VSe [No. 194], +0.8% uniaxial strain along [1-100]
functional: DFT (LDA)
remark: not the ground state
net spin moment: 1.30 μB/atom

InNiF3 [Pm-3m]
functional: r2SCAN0
net spin moment: 0.00 μB/atom

BaScIrO₆ [No. 149]
functional: DFT (r2SCAN)
net spin moment: 0.22 μB/atom

Fe7Pt [I4/mmm]
functional: DFT-PBEsol
net spin moment: 2.30 μB/atom

Ba₂VInAl₂S₈ [No. 111]
functional: DFT (LDA)
net spin moment: 0.14 μB/atom

MnAu2Sn [Fm-3m]
functional: AM05
net spin moment: 1.05 μB/atom

CsEuTe₂ [No. 194], -2.4% uniaxial strain along [0001]
functional: PBEsol+SOC
net spin moment: 1.54 μB/atom

NdCuIn₃ [No. 107]
functional: mBEEF
net spin moment: 0.70 μB/atom

DyCoGa₅ [No. 123]
functional: DFT-PBEsol
net spin moment: 0.65 μB/atom

ordered Ta₀.₅Nb₀.₅Co₂ [No. 186], spins ferromagnetic
functional: DFT-PBEsol
remark: doubtful
net spin moment: 0.09 μB/atom

NpSO₅, isolated sheet, +1.2% biaxial strain in its plane
functional: N12
net spin moment: 0.14 μB/atom

Ru₆CoNi₃ [No. 99], -3.6% biaxial strain in the (001) plane
functional: SOGGA
net spin moment: 0.09 μB/atom

CrMnNi₆ [No. 123]
functional: DFT-PBEsol
net spin moment: 0.71 μB/atom

NpOSe [No. 129], +0.8% uniaxial strain along [100]
functional: DFT-PBEsol
net spin moment: 1.00 μB/atom

Co6Pt2FeNi [Amm2]
functional: DFT (r2SCAN)
net spin moment: 1.55 μB/atom

NaUO₃ [No. 221]
functional: LDA+U
net spin moment: 0.20 μB/atom

MgMoF₆ [No. 194]
functional: DFT-PBEsol
net spin moment: 0.23 μB/atom

Ag₄Co [No. 72], +0.75% uniaxial strain along [100]
functional: DFT (r2SCAN)
net spin moment: 0.38 μB/atom

Mn4Be3S6Se [R3m]
functional: DFT-PBEsol
net spin moment: 1.32 μB/atom

HgCoC₄N₄Se₄ [No. 82], -1.6% biaxial strain in the (001) plane
functional: DFT (r2SCAN)
remark: doubtful: it relaxed to a cell whose proportions differ from the given one's by over 8%
net spin moment: 0.21 μB/atom

ZrCo5 [P6/mmm]
functional: hybrid DFT (HSE06)
net spin moment: 1.32 μB/atom

Mg₆MnAs₂ [No. 189], -0.75% uniaxial strain along [0001]
functional: DFT-PBEsol
net spin moment: 0.40 μB/atom

RbMgCrCl₆ [No. 149], spins alternating (10-10) planes
functional: B3LYP
net spin moment: 0.00 μB/atom

CaTiSeO₆ [No. 162]
functional: DFT (r2SCAN)
net spin moment: 0.06 μB/atom

Fe₂YO [No. 74], -1% uniaxial strain along [010]
functional: DFT-PBEsol
net spin moment: 0.15 μB/atom

Au₄MnSe₄ [No. 121]
functional: DFT-PBEsol
net spin moment: 0.41 μB/atom

TlRuCrO6 [P-31m]
functional: TM
net spin moment: 0.15 μB/atom

Ag₅CoSn₂ [No. 160]
functional: AM05
net spin moment: 0.12 μB/atom

Mn2CrSiS6 [R3]
functional: DFT-PBEsol
net spin moment: 0.60 μB/atom

AlVNb2O8 [Cm], spins alternating (001) planes
functional: DFT-PBEsol
net spin moment: 0.00 μB/atom

MnAl₄ [No. 87]
functional: hybrid DFT (HSE06)
net spin moment: 0.74 μB/atom

MnPt₂Ni₃ [No. 47], at 4 GPa
functional: DFT (LDA)
net spin moment: 0.68 μB/atom